Computed values

the RPA on a second structure type (on r2SCAN's orbitals) run on KBaSb (space group F-43m), type: ZrBeSi finished: RPA relative energy of the ZrBeSi-type structure = -54 meV atom⁻¹
r2SCAN+rVV10 run on orthorhombic PtNiZnMgS4 (space group Pmm2, no. 25) finished: ΔE_f = -0.72 eV per atom
r²SCAN run on rhombohedral AlFe8 (space group R-3, no. 148), (3-2-12) surface plane finished: surface energy = 2.62 J m-2
r²SCAN run on tetragonal Ba3B12O2 (space group I4/mmm, no. 139) finished: ΔE_f = -1.03 eV per atom
PET-MAD, harmonic, on a structure that the potential relaxed and DFT didn't run on monoclinic GeC (space group P21/m, no. 11) finished: minimum optical mode frequency at Γ from a machine-learning force field (MLFF, imaginary modes negative) = 6 cm^-1, ω_max(Γ) (MLIP, no LO-TO splitting) = 1643 cm^-1, lowest vibrational wavenumber among modes that double the unit cell (machine-learned force field, negative when imaginary) = 1 cm^-1, imaginary soft-mode frequency from an ML potential (most negative value, 0 if none) = 0 cm^-1, highest phonon frequency from a machine-learned interatomic potential = 1643 cm^-1, first moment of the normalised phonon DOS from a machine-learned potential = 547 cm^-1
r²SCAN run on cubic Mn2VTi3C (space group Fd-3m, no. 227) finished: net magnetic moment μ = 0.32 μ_B/atom
PBEsol+DMFT at 600 K with a fixed double counting run on orthorhombic Co4Fe4Li7As8 (space group Pmm2, no. 25), double counting: fixed, kelvin: 600 finished: magnetic-ion character at the poorer band edge in DMFT, set to 0 if gapless or if a wide band determines the gap = 0.00 %
r2SCAN+U run on TiGeMoO6 (space group Pc) finished: D_calc = 5.54 g/cm3, signed distance to the hull of all other phases (positive above) = 33 meV atom⁻¹
r2SCAN+rVV10 run on trigonal GaBi3Se6 (space group P-3m1, no. 164) finished: ΔE_f = -0.41 eV per atom
r²SCAN run on tetragonal Ga5Cu3Mn8 (space group P4/mmm, no. 123) finished: maximum local magnetic moment = 3.60 Bohr magnetons, μ_0M = 0.00 T, magnitude of the spin polarisation P at the Fermi energy = 0.00 %, energy of the lowest non-ferromagnetic order relative to the ferromagnetic state = -50 meV per magnetic atom
r2SCAN+rVV10 run on rhombohedral ZrMnSe3 (space group R-3, no. 148) finished: net magnetic moment μ = 0.00 μ_B/atom
r2SCAN+rVV10 run on KTlBr4 (space group P212121), (021) surface finished: surface energy = 0.19 J m-2
r2SCAN+rVV10 run on Ga2TeF4 (space group P21) finished: computed E_gap = 0.64 eV
r²SCAN run on orthorhombic VO (space group Pmmn, no. 59), (010) surface plane finished: surface energy = 1.41 J m-2
r2SCAN+U run on CrF3 (space group Imma) finished: ΔE_f = -3.03 eV per atom; vs experimental value: CrF3 (hexagonal, R-3c): formation enthalpy = -1159 kJ/mol (298 K)
r²SCAN run on orthorhombic AlBeMn4B4 (space group Immm, no. 71) finished: maximum local magnetic moment = 2.47 Bohr magnetons, μ_0M = 0.00 T, magnitude of the spin polarisation P at the Fermi energy = 0.00 %, energy of the lowest non-ferromagnetic order relative to the ferromagnetic state = -74.5 meV per magnetic atom